Computed values

formula; case; functional; remark; log10 of the uptake rate on Ru(0001) over that on SiO2 (150 °C)
bare Ru(0001) versus amorphous SiO2 with 4.1 OH per nm²; "initial uptake of tricarbonyl(trimethylenemethane)ruthenium after the inhibitor pentanenitrile (100 Pa; a full layer wherever it stays), precursor at 10 Pa"; transition-state theory on rev-vdW-DF2//r2SCAN+rVV10 (no better than guessing on published processes); "this method missed its lab check on sticking probabilities; first steps on ideal surfaces, not a film's selectivity; one patch of a glass that a learned potential made; the reference surface relaxed to a lower form; the slab has a lower form; this approach missed its lab check on selectivity; uptake on Ru(0001) is rough"; -3.1